Calculated properties

Calculations on KCaZrBiO6 (space group F-43m, #216) with AM05 yield a frequency of the lowest Γ-point optical mode (negative values denote imaginary frequencies) of -200.7 cm^-1.

With DFT (r2SCAN), we obtain for Hf2ZrNbSi4 (space group Pmmm, #47) (at 12 gigapascals) an a of 3.734 Å, a b lattice parameter of 4.515 Å, a c lattice constant of 7.500 Å, a crystallographic density Dx of 8.582 g/cm^3, a mean distance to the closest neighbouring atom of 2.642 Å and an average Nb-site bond length (12 nearest neighbors) of 2.831 Å.